Computed values

## HfO$_{2}$ in P2$_{1}$/c, baddeleyite structure, axes a < b < c, β = 100°, in uniaxial strain normal to (001), lateral lattice held
r2SCAN results
Hf-O bond length (most elongated bond of this type) under a tensile strain of 7.5%: 2.533 Å
Hf-O bond length (most elongated bond of this type) under a tensile strain of 9%: 3.258 Å